[r2SCAN meta-GGA] LaPdZn3 (P63/mmc, No. 194): formation energy = -0.46 eV per atom